First-principles data

α-strontium disilicide; r2SCAN; net magnetic moment μ 0.00 μB/atom
Sn2Al2Sr3 (Immm, no. 71); r2SCAN; net magnetic moment μ 0.00 μB/atom
Li2PtAl (F-43m); r2SCAN; net magnetic moment μ 0.00 μB/atom
Ga4La3 (Immm, no. 71); r2SCAN+rVV10; net magnetic moment μ 0.00 μB/atom
Cd8Pd4Li (I4/mmm, no. 139); r2SCAN; net magnetic moment μ 0.00 μB/atom
V2Ti3Ge3 (P63/mcm, no. 193); PBEsol; net magnetic moment μ 0.00 μB/atom
L21 AlHfPd2; r2SCAN; net magnetic moment μ 0.00 μB/atom
Ti4N (Cmmm, no. 65); r2SCAN; net magnetic moment μ 0.00 μB/atom
Ti3Ni2Zn3 (P4/mmm); r2SCAN; net magnetic moment μ 0.00 μB/atom
indium germanate (In2Ge2O7) (Fd-3m, no. 227); r2SCAN; net magnetic moment μ 0.00 μB/atom
AlInTe3 (Cc, no. 9); r2SCAN+rVV10; net magnetic moment μ 0.00 μB/atom
Nb12Sn3Sb (Pmmm); r2SCAN; net magnetic moment μ 0.00 μB/atom